First-principles data

Ga4P2AsSb (Cm), (010) surface, 8.0 Å film / HSE06@PBE / conduction band minimum below the vacuum level: 3.80 eV
wurtzite CuCl (P63mc), (10-10) surface, 6.6 Å film / PBE / VBM depth below vacuum: 5.17 eV
4H-SiC, N on the C site (site 2 of 2), under -1% of biaxial strain in the (0001) plane, 1 in 16 / MACE-MPA-0 (machine-learned potential) / substitution energy: -1.03 eV
NbW2Si6 (C222, no. 21), neutral Si-on-W antisite, 36-atom cell, from the pure elements / PET-OMAD-S (machine-learned potential) / formation energy: 3.71 eV
cubic double perovskite Ba2YTaO6(110) slab, 11.9 Å film / PBEsol / VBM depth below vacuum: 5.27 eV
InGaO3 (P63/mmc, no. 194), Zn on the Ga site, 1 in 6 / PBE / a-axis lattice constant: 3.380 Å / unit-cell edge length c: 12.23 Å / ⟨d_NN⟩ (dopant site, 5-fold coordination): 2.031 Å / relative change in mean atomic volume: 0.752 %
ZrSn3S8 (P2/m, no. 10), 2D slab, 1 layer / PBE+D3(BJ) / cleavage energy E_cl: 0.33 J/m^2
GaSe, neutral missing Ga atom in a sheet, 36-atom cell, Se-rich / LDA (remark: doubtful: it includes the strain energy of another functional's geometry) / formation energy: 1.72 eV